zinc blende SiGe, P-H pair (P(Si)–H(i)), chemically ordered alloy, defect charge 0, point group C_3v
functional: r2SCAN
remark: may depend on the cell's size and k-points
bond length P-H (at the defect): 1.491 Å
net spin moment: 0 μB

clean (0001)-oriented α-Al2O3 surface, P atom (bonded to 3 H, and to Al of the surface) of intact adsorbed PH3, 0.73 nm⁻² coverage
functional: r2SCAN+rVV10
bond length P-H: 1.41 Å
bond length P-Al (to the surface): 2.47 Å
height above the adsorbate-free surface's top heavy atom: 2.7 Å